DFT results

| compound | case | method | WBO(Fe–Br) | minimum Fe–water Wiberg bond order | largest Fe–O(water) Wiberg bond index |
|---|---|---|---|---|---|
| aqueous [FeBr(H2O)5]²⁺ ion | octahedral sextet, five unpaired electrons | ωB97M-V/SMD//B3LYP-D4 with no outer waters | 0.69 | 0.18 | 0.24 |